DFT results

We ran DFT-r2SCAN on a neutral Ni-on-Ta antisite in TaNi7 (space group Fm-3m) (32-atom cell) (remark: doubtful: two programs disagree under PBEsol) and found that its density of states within about 0.4 eV of the Fermi level is 1.038 states/eV per atom, its spin polarisation near the Fermi level is -67.32 % and its net spin moment of the cell is 13.64 μB.
When the point defect Ni_Mn[0] in tetragonal intermetallic MnNi3 (space group I4/mmm) (32-atom cell) is calculated with DFT-r2SCAN (remark: not the ground state), the density of states within about 0.4 eV of the Fermi level is 0.889 states/eV per atom, the spin polarisation near the Fermi level is -59.19 %, the net spin moment of the cell is 42.31 μB and the largest spin moment on one atom is 3.641 μB.
We ran OFR2 on the point defect Al_Ge (site 2 of 2) in orthorhombic ordered V3Sn0.25Ge0.75 (space group Pmmm) (1 in 6) and found that its density of states within about 0.4 eV of the Fermi level is 1.235 states/eV per atom.
We ran DFT-PBEsol on the point defect Fe_Co[0] in cubic intermetallic ZrFeCo4 (space group F-43m) (24-atom cell) and found that its density of states within about 0.4 eV of the Fermi level is 1.194 states/eV per atom, its spin polarisation near the Fermi level is -58.67 %, its net spin moment of the cell is 30.42 μB and its largest spin moment on one atom is 2.796 μB.
We ran optB86b-vdW on the point defect Mn_Cu in tetragonal intermetallic Sr2Cu (space group I4/mcm) (1 in 8) and found that its density of states within about 0.4 eV of the Fermi level is 0.913 states/eV per atom, its spin polarisation near the Fermi level is -9.74 %, its net spin moment of the cell is 3.996 μB and its largest spin moment on one atom is 3.837 μB.
When the point defect V_Al[0] in tetragonal ordered W2.5Mo0.5Al (space group P-4m2) (32-atom cell) is calculated with HISS, the density of states within about 0.4 eV of the Fermi level is 0.277 states/eV per atom.
When the point defect V_Cu[0] in tetragonal Mn2CuGe (manganese copper germanide) (space group P4/mmm) (32-atom cell) is calculated with r2SCAN+rVV10, the density of states within about 0.4 eV of the Fermi level is 0.618 states/eV per atom, the spin polarisation near the Fermi level is -34.92 %, the net spin moment of the cell is 50.88 μB and the largest spin moment on one atom is 3.329 μB.
When S substituting for Se in Pt2AgSe4 (space group I41/amd) (1 in 16) is calculated with DFT-PBEsol, the density of states within about 0.4 eV of the Fermi level is 0.445 states/eV per atom.
When a neutral Hf interstitial in Hf6PdIn2 (space group P-62m) (27-atom cell) is calculated with DFT-r2SCAN, the density of states within about 0.4 eV of the Fermi level is 0.793 states/eV per atom.
When pyrite-type PdSe2 is calculated with DFT-PBEsol, the density of states within about 0.4 eV of the Fermi level is 0.575 states/eV per atom.
When the point defect Au_Zn (12-fold site) in monoclinic intermetallic AgCu4Zn8 (space group C2/m) (1 in 16) is calculated with DFT-r2SCAN, the density of states within about 0.4 eV of the Fermi level is 0.230 states/eV per atom.
When rhombohedral Al2Ga3P2Sb3 (space group R3m) is calculated with DFT-r2SCAN, the density of states within about 0.4 eV of the Fermi level is 0.034 states/eV per atom.
When orthorhombic TaSc8SbS4 (space group Amm2) is calculated with DFT-HSE06, the density of states within about 0.4 eV of the Fermi level is 0.497 states/eV per atom.
We ran DFT (LDA) on monoclinic NaRuPb2O6 (sodium ruthenium lead oxide) (space group P2_1/c) and found that its density of states within about 0.4 eV of the Fermi level is 0.384 states/eV per atom, its spin polarisation near the Fermi level is 7.12 % and its largest spin moment on one atom is 0.723 μB.
We ran DFT-r2SCAN on hexagonal Ca3PdAl3Ge2 (calcium palladium aluminum germanide) (space group P-62m) and found that its density of states within about 0.4 eV of the Fermi level is 0.379 states/eV per atom, its shear modulus (Hill average) is 51.22 GPa, its Young's modulus (Hill average) is 123.9 GPa, its elastic constant C11 is 122.1 GPa, its elastic constant C12 is 35.71 GPa and its elastic constant C13 is 47.28 GPa.
When the point defect Ge_In in monoclinic PtInF6 (platinum indium fluoride) (space group C2/m) (1 in 4) is calculated with r2SCAN+D3(BJ), the density of states within about 0.4 eV of the Fermi level is 0.357 states/eV per atom.